Calculated properties

NbSe2Cl2 [P-1], two-dimensional (2D) nanosheet, 1L; HSE06+D3; ionization potential 5.9 eV
(010) ordered Hg0.5Zn0.5Se surface [Cm], 6.2 Å thick film; HISS (remark: doubtful: it includes the strain energy of another functional's geometry); E_surf 0.3 J m-2